DFT results

Crystal; Symmetry; System; Functional; Remark; Result
InSn₂Te₃(112̄0); P3̄m1, #164; t_film = 4.4 Å; hybrid DFT (HSE06); -; N(E) within ~0.2 eV of EF 0.339 states/eV per atom
CaMgPt2Al; -; (100) film, about 10 Å thick, with Zn for the outermost Al; vdW-DF3-opt1; doubtful; N(E) within ~0.2 eV of EF 0.420 states/eV per atom
Nb₃Ru₄Cu; I4/mmm, #139; -; N12; -; N(E) within ~0.2 eV of EF 0.376 states/eV per atom
Rh₃BSn(100); I4/mcm, #140; t_film = 5.7 Å; DFT (r2SCAN); doubtful; N(E) within ~0.2 eV of EF 0.305 states/eV per atom
Au₃CuIn(110); P2₁/c, #14; t_film = 8.7 Å; DFT (r2SCAN); -; N(E) within ~0.2 eV of EF 0.304 states/eV per atom
Mo2ReSSe5; Cm; -; r2SCAN+SOC; -; N(E) within ~0.2 eV of EF 0.525 states/eV per atom
AgCu(101); P4/nmm, #129; t_film = 8.3 Å; r2SCAN+D3(BJ); -; N(E) within ~0.2 eV of EF 0.302 states/eV per atom
Sr₂Ni₃(112̄0); P3̄m1, #164; t_film = 8.1 Å; r2SCAN+rVV10; -; N(E) within ~0.2 eV of EF 1.142 states/eV per atom
CaAu₄Ag₂(101); I4/mmm, #139; t_film = 8.5 Å; DFT-PBEsol; -; N(E) within ~0.2 eV of EF 0.320 states/eV per atom
MoCu₄(110); I4/mmm, #139; t_film = 7.2 Å; DFT (LDA); -; N(E) within ~0.2 eV of EF 0.590 states/eV per atom
TiPd₈(001); I4/mmm, #139; t_film = 7.7 Å; MS-PBEl; -; N(E) within ~0.2 eV of EF 0.949 states/eV per atom
TaRh₂; Cmcm, #63; -; HISS; -; N(E) within ~0.2 eV of EF 0.427 states/eV per atom
Ca3Ni2Ga3; C2/m; (010) surface, 10.2 Å film; HSEsol; doubtful; N(E) within ~0.2 eV of EF 0.351 states/eV per atom
CaYIr₂Ga(010); Imm2, #44; t_film = 8.6 Å; HSEsol; doubtful; N(E) within ~0.2 eV of EF 0.311 states/eV per atom
Y₂Hf₂N₃; C2/m, #12; -; DFT-PBEsol; -; N(E) within ~0.2 eV of EF 0.333 states/eV per atom
ordered Ba₀.₅Ca₀.₅Au(110); Fm3̄m, #225; t_film = 10.7 Å; DFT-PBEsol; doubtful; N(E) within ~0.2 eV of EF 0.669 states/eV per atom
Nb₂Co₃Al(101̄0); P6₃/mmc, #194; t_film = 4.2 Å; DFT-PBEsol; -; N(E) within ~0.2 eV of EF 1.396 states/eV per atom
MgScIrNi(110); F4̄3m, #216; t_film = 8.8 Å; vdW-DF3-opt2; -; N(E) within ~0.2 eV of EF 0.433 states/eV per atom
Sr₂Fe₂OSe₂F₂(100); I4/mmm, #139; t_film = 8.0 Å; DFT-PBEsol; -; "N(E) within ~0.2 eV of EF 0.526 states/eV per atom; spin polarization around the Fermi energy -26.66 %; largest atomic spin magnetic moment 3.059 μB"
ZrInTe(100); I4/mmm, #139; t_film = 6.0 Å; HSE12s; doubtful; N(E) within ~0.2 eV of EF 0.619 states/eV per atom
Ti4NbRu5; P4/mmm; (110) surface, 4.3 Å film; DFT-PBEsol; -; N(E) within ~0.2 eV of EF 0.699 states/eV per atom
Zr5TaZn4; P4/mmm; (110) surface, 4.7 Å film; DFT-PBEsol; doubtful; N(E) within ~0.2 eV of EF 1.273 states/eV per atom
LaPtAuGa2; P4/nmm; (110) surface, 4.4 Å film; DFT (r2SCAN); -; N(E) within ~0.2 eV of EF 0.478 states/eV per atom
PtZn₃; -; film with its surfaces parallel to the (100) planes, ca. 8 Å thick; DFT-PBEsol; doubtful; N(E) within ~0.2 eV of EF 0.254 states/eV per atom
RhPt₂Zn(100); I4/mmm, #139; t_film = 3.8 Å; optPBE-vdW; -; "N(E) within ~0.2 eV of EF 1.253 states/eV per atom; largest atomic spin magnetic moment 0.000 μB"
MgGa₃(111); Pm3̄m, #221; t_film = 11.9 Å; DFT-PBEsol; -; N(E) within ~0.2 eV of EF 0.369 states/eV per atom
ScTa2Ru; Immm; (010) surface, 9.0 Å film; DFT (r2SCAN); -; N(E) within ~0.2 eV of EF 0.839 states/eV per atom
FeCo₈(100); I4/mmm, #139; t_film = 7.4 Å; DFT-PBEsol; -; "N(E) within ~0.2 eV of EF 1.153 states/eV per atom; spin polarization around the Fermi energy -69.48 %; largest atomic spin magnetic moment 2.473 μB"
Zr₂TiC₂; C2/m, #12; -; DFT (r2SCAN); -; N(E) within ~0.2 eV of EF 0.376 states/eV per atom
LaNi4Si2; I4/mcm; (101) surface, 5.1 Å film; r2SCAN+rVV10; -; N(E) within ~0.2 eV of EF 0.725 states/eV per atom
Mg3Y3Pt2Al; P-62m; (10-10) surface, 19.3 Å film; mBEEF; doubtful; N(E) within ~0.2 eV of EF 0.706 states/eV per atom
Ta2WMo; P4/mmm; -; BEEF-vdW; -; "N(E) within ~0.2 eV of EF 0.735 states/eV per atom; mean Fermi speed 6.257 10⁵ m/s"